DFT results

When the band of the antisymmetric Hf-Cl stretch of Cl bonded to Hf (2 modes per cell) at the reacting site after the step O-H* + HfCl4 → O-HfCl3* + HCl on α-quartz SiO₂(0001) with a geminal silanol density of 9.7 nm⁻² (cell area 1.4 nm²) is calculated with PBEsol (remark: not checked against measurements; the product may have lower forms; less sure, as it couples to atoms that were held; rough, from few k-points), the IR intensity per cell summed over both in-plane directions is 170 km/mol.